{"compound": "aluminum nitride", "system": "C interstitial (C_i), total spin moment of 1 μB in the -1 charge state and 0 μB in the -2 charge state, with a metastable structure in the -1 charge state", "method": "DD-r2SCAN", "remark": "such values missed their lab check", "relaxation energy in charge state -1, from the equilibrium geometry of charge state -2 [eV]": 1.00, "S (q = -1, from the q = -2 geometry)": 14, "1D effective phonon energy ħΩ, charge -1, -1/-2 CCD [meV]": 65, "relaxation energy in charge state -2, from the equilibrium geometry of charge state -1 [eV]": 1.02, "S (q = -2, from the q = -1 geometry)": 14, "1D effective phonon energy ħΩ, charge -2, -1/-2 CCD [meV]": 65}
{"compound": "the reaction CH2CCH* → CHCCH* + H* on Si-terminated TaSi2(10-12)", "method": "r2SCAN+rVV10//rev-vdW-DF2", "remark": "not checked against measurements; the surface itself rearranges", "ΔE of reaction with adsorbates at infinite separation [eV]": -0.12}
{"compound": "clean NiAl(110) slab", "system": "surface Ni atom (bonded to 6 Al and 4 Ni, and to Hf of the adsorbate; 0.2 Å below the adsorbate-free surface's top heavy atom) beside intact adsorbed HfCl4, θ = 1.08 nm⁻²", "method": "r2SCAN on r2SCAN+rVV10 geometries", "net Bader charge of the nickel atom in the ground state [e]": -2.20, "atoms-in-molecules (AIM) charge on Ni with the core vacancy present and its charge counted [e]": -1.52}
{"compound": "splitting of the Si–O linkage of Si(NH2)(OH)2-OSiH3 (a molecular model of silicon oxynitride) by a molecule of HF in aqueous media", "system": "3 additional explicit H₂O, etchant at 1 mol L⁻¹, associative reaction path", "method": "DLPNO-CCSD(T)/CBS//B3LYP-D4 plus ωB97M-V/SMD solvation", "remark": "this method missed its lab check; probably overstates the barrier, as another protonated group would leave first", "effective activation Gibbs energy at 25 °C (maximum rise above the lowest preceding minimum, reactants included) [kJ mol⁻¹]": 89.5, "per-bond log10 TST rate (rate in s⁻¹) for 1 M etchant at T = 25 °C": -2.9}
{"compound": "Ir(CH2CHCH2)(CO)3 adsorbed on the Ir(111) surface", "method": "detailed balance with unit sticking on optB88-vdW//rev-vdW-DF2", "remark": "the same calculation in rev-vdW-DF2 missed its lab check on binding energies; a bond is so stretched that an adsorbate may be little more than its pieces; a ligand is bound by another atom than usual; some starts fell apart, so it may be short-lived", "log10 of the rate constant for desorption in s⁻¹ at 200 °C": -19.6, "log10 of the rate constant for desorption in s⁻¹ at 300 °C": -12.7, "log10 of the rate constant for desorption in s⁻¹ at 400 °C": -7.8}
{"compound": "gas-phase dissociative electron attachment e⁻ + TiCpF3 → TiCpF2⁻ + F", "method": "r2SCAN-D4//ωB97X-D3(BJ)", "remark": "not checked against measurements; a ground state's spin is unsure", "thermodynamic energy threshold E_thr at 0 K [eV]": 5.08}
{"compound": "gas-phase reaction NbEtCl4 → NbCl4 + Et", "method": "PBE0-D3(BJ)", "remark": "not checked against measurements", "bond dissociation enthalpy, ΔH_298 [kJ mol⁻¹]": 148.5, "reaction entropy at 298 K and 1 bar [J/(mol K)]": 192}
{"compound": "SF6 on the (0001) face of hydroxylated hexagonal La2O3 with 10.0 OH/nm²", "system": "coverage 0.83 per nm², reacted: split into SF4 (unbound) and 2 × F (on La), 2 S-F bonds opened", "method": "r2SCAN+rVV10", "remark": "not checked against measurements; one of several forms of this termination; the surface is metastable, as it has a lower form; other products may be lower", "energy of reactive adsorption from the gas phase, negative for exothermic adsorption [eV]": -1.89}
{"compound": "bcc Mo(001) / Ni-terminated CsCl-type NiAl(001) junction", "system": "lower crystal first, 4:5 ratio of surface cells, max. strain 0.8%, 27° between close-packed directions of adjacent crystals", "method": "RPBE", "remark": "the same calculation in r2SCAN missed its lab check; an idealized interface", "W_ad (NiAl on Mo) [J/m2]": 3.34}
{"compound": "methylated a-SiO2 (SiOCH model) with 2.8 Si-CH3 and 1.4 OH per nm²", "system": "reaction O-H* + Ru(C6H6)(chd) → O-Ru(chd)(C6H6·H)* (Ru(C6H6)(chd) = (benzene)(1,3-cyclohexadiene)ruthenium), 1.45 nm² supercell", "method": "optB88-vdW//r2SCAN+rVV10", "remark": "not checked against measurements; one patch of a glass that a learned potential made; the slab may have a lower form", "reaction energy with the products still adsorbed, referenced to the separated reactants [eV]": -0.30}
{"compound": "atomic P adsorbed on Si-terminated NbSi2(10-12)", "method": "rev-vdW-DF2", "net adsorbate charge (Bader partitioning of the electron density) [e]": -1.01, "ΔΦ upon adsorption (1 adsorbate per 1.53 nm²) [eV]": 0.00, "maximum harmonic vibrational wavenumber of the adsorbate [1/cm]": 320}
{"compound": "gaseous InHF", "system": "name: fluorohydridoindium", "method": "ωB97M-V//ωB97X-D3(BJ)", "In 5p weight in the excess-electron MO of the relaxed anion [%]": 38, "In 5s weight in the excess-electron MO of the relaxed anion [%]": 30, "H 1s weight in the excess-electron MO of the relaxed anion [%]": 23, "F 2p weight in the excess-electron MO of the relaxed anion [%]": 5, "excess-electron orbital RMS radius (optimised anion) [Å]": 2.1}
{"compound": "dissociation of adsorbed NH2NH into adsorbed NHNH and H on Cu(111)", "method": "RPBE//rev-vdW-DF2", "remark": "not checked against measurements", "ΔE of reaction with adsorbates at infinite separation [eV]": 0.76}
{"compound": "Ca-substituted perovskite SrTiO3 (4 Ca on Sr sites per 8 formula units)", "system": "(110)-oriented film, 0% biaxial epitaxial strain, one SQS supercell, Pm symmetry, a_pc ≤ b_pc", "method": "DFT (LDA)", "remark": "not checked against measurements; the perovskite cell's tilts and polarity may come from its cation order; for one orientation of the dopants", "mean metal–anion–metal bridging angle between octahedra [deg]": 159.8, "largest cell-angle deviation Δθ_max from 90° [deg]": 0.1}
{"compound": "isolated system of one neutral magnesium atom and one neutral strontium atom", "system": "spin treatment: unrestricted, state: lowest found", "method": "scalar-relativistic Hartree-Fock", "remark": "unlike r2SCAN's", "number of excess majority-spin electrons at a distance of 0.6 Å": 4, "number of excess majority-spin electrons at a distance of 0.7 Å": 4, "number of excess majority-spin electrons at a distance of 0.8 Å": 4, "number of excess majority-spin electrons at a distance of 0.9 Å": 2, "number of excess majority-spin electrons at a distance of 1 Å": 2, "number of excess majority-spin electrons at a distance of 2.2 Å": 0.00}
{"compound": "Pca2₁ HfO2 with 6.25% Sc on cation sites, compensated by vacancies on 1.56% of O sites", "system": "mechanically free, single SQS configuration Hf30Sc2O63, uniform polarization flip, spacer layers turn polar and polar layers turn into spacers", "method": "r2SCAN+rVV10", "remark": "not checked against measurements; another path to the same state is lower", "ferroelectric switching energy barrier [meV per formula unit]": 100.4}
{"compound": "the reactant complex of the gas-phase reaction Ru(chd)(CO)2 + SiH3NHSiH3 → RuH(N(SiH3)2)(chd)(CO)2", "system": "singlet; second reactant: a molecular model of an imide bridge; surface modeled: silicon nitride; chd: 1,3-cyclohexadiene", "method": "ωB97M-V//ωB97X-D3(BJ)", "remark": "not checked against measurements", "enthalpy relative to the separated reactants at 298 K [kJ mol⁻¹]": -124.9}
{"compound": "(2×1)-reconstructed Si(100) surface with each dimer atom capped by a single H", "system": "band of the antisymmetric deformation of CH3 bonded to C (2 modes per cell) at the reacting site after the step Si-H* + Hf(NEtMe)4 → Si-NEtMe* + HfH(NEtMe)3, cell area 1.2 nm²", "method": "r2SCAN+rVV10", "remark": "not checked against measurements; this method's intensities are noisy on Si and Ge, and weak ones by twofold or more; the product may have lower forms", "IR band intensity per simulation cell (electric field along the surface normal) [km/mol]": 6.2}
{"compound": "hydrogenated a-SiCN containing 39 atom % H (Si36N22C28H54 supercell)", "system": "reaction Si-C + HBr → Si-Br + H-C of one molecule with one Si-C bond, at one 1.89 Å bond picked for a low transition state, with the attacked Si bonded to 1 H, 2 N and 1 C, and the leaving C to 1 H and 3 Si at angles of 99°, 112° and 124° to the bond, in the product", "method": "r2SCAN+rVV10", "remark": "the glass is a bond-switching model", "internuclear distance r between the attacked silicon and the leaving carbon [Å]": 3.18, "Si–Br_mol distance at the attacked Si [Å]": 2.31, "d(Br_molecule–H_transferred) [Å]": 2.40, "r(leaving C···transferred H) [Å]": 1.08}
{"compound": "O on As's site with added H near the interface of Al2O3 on As-terminated In0.5Ga0.5As(001)", "system": "4.4 Å below the upper Al2O3/As-terminated In0.5Ga0.5As(001) interface (interface 1), in the In0.5Ga0.5As", "method": "TASK", "remark": "one site in one model; shallow levels aren't counted; its depth differs with its charge", "energetically favoured charge state with E_F at the top of the In0.5Ga0.5As valence band [e]": 2, "most stable defect charge when the Fermi energy is at the bottom of the In0.5Ga0.5As conduction band [e]": 0.00}
{"compound": "H at the Σ9 (114)[1-10] symmetric tilt grain boundary in bcc Mo", "system": "1.19 solute atoms per nm²", "method": "RPBE", "remark": "the same calculation in r2SCAN missed its lab check", "most negative segregation energy among the sites, from the most stable site in bulk Mo (negative = attractive) [eV]": -0.84}
{"compound": "the gas-phase dissociative ionization e⁻ + MoSCl2 → MoCl2 + S⁺ + 2 e⁻", "method": "CCSD(T)//ωB97X-D3(BJ)", "remark": "not checked against measurements; some of this molecule's thresholds have a large triples correction", "thermodynamic energy threshold E_thr at 0 K [eV]": 14.93}
{"compound": "SiHCl3 adsorbed on the Co(0001) surface", "method": "rev-vdW-DF2", "remark": "this method missed its lab check; some starts fell apart, so it may be short-lived", "adsorption energy (negative values indicate binding) [eV]": -0.41, "energy of formation from HCl(g), SiH4(g) and H2(g) [eV]": -2.83}
{"compound": "amorphous In-Ga-O with In:Ga = 3:1", "system": "In atom (with a share of the trapped electrons; neighbours O at 2.08, 2.11, 2.29 and 2.32 Å; nearest metal In at 2.84 Å; 2.73 Å from the defect) at interstitial H (charge -1; as a hydroxyl; nearest metals In at 2.6 Å, In at 2.6 Å, In at 2.7 Å, Ga at 2.8 Å and Ga at 2.9 Å)", "method": "DFT (r2SCAN)", "remark": "a learned potential made the glass; it may ionize in a larger cell; metals trap two of the electrons, and in HSE06 such forms are almost never as stable as charge +1", "s-electron gain inside the atomic sphere vs. the same atom with no defect": 0.08}